{"formula": "PbMn2O6", "sg": "P-31m", "xc": "PBEsol+DMFT", "remark": "not the ground state", "largest lasting moment of a d shell in the paramagnet [μB]": 2.855, "largest instantaneous moment of a d shell [μB]": 3.076}